Crystal & Method & Remark & Result \\
\hline
TaN (101̄0) (P6̄m2)/TiN (100) (Fm3̄m) interface & r²SCAN+rVV10 & - & work of separation 3.73 J/m2; minimum interfacial distance 2.01 Å; V_CPD 2.61 eV \\
Rb₂O (111) (Fm3̄m)/WSe₂ (0001) (P6₃/mmc) interface & r²SCAN+rVV10 & - & work of separation 0.317 J/m2; minimum interfacial distance 3.43 Å; dipole potential step across the interface -2.26 eV \\
NiAl(110) on ZrO2(210) (polar orthorhombic hafnia structure) & r²SCAN+rVV10 & this method failed a lab check: a work of adhesion's change between two substrates & work of separation 1.15 J/m2; Wad (capped at 2γ_metal) 1.15 J/m2; contact angle 115 deg \\
P4/mmm TiAlN2(001) [rock salt (100)] on P63/mmc YCuO2(11-20) & r²SCAN+rVV10 & this method failed a lab check: work of separation & work of separation 1.69 J/m2 \\
NbN (100) (Fm3̄m)/Si₃Ge (112) (P4̄m2) [diamond structure (110)] interface & r²SCAN+rVV10 & this method failed a lab check: work of separation & work of separation 1.90 J/m2 \\
Pna21 ZnSiN2(010) on Pnma BeAl2O4(101) & r²SCAN+rVV10 & - & work of separation 1.75 J/m2; minimum interfacial distance 1.64 Å; dipole potential step across the interface 0.891 eV \\
WB (001) (I4₁/amd)/Cu (100) (Fm3̄m) interface, fit 3 & r²SCAN+rVV10 & - & work of separation 4.08 J/m2; minimum interfacial distance 2.07 Å; V_CPD -0.0258 eV \\
MgGeO₃ (111̄) (C2/c)/Ag₃PS₄ (010) (Pmn2₁) heterojunction & r²SCAN+rVV10 with HSE06 band edges & - & ΔEv (MgGeO₃ relative to Ag₃PS₄) -0.555 eV; ΔEc (MgGeO₃ relative to Ag₃PS₄) 1.73 eV \\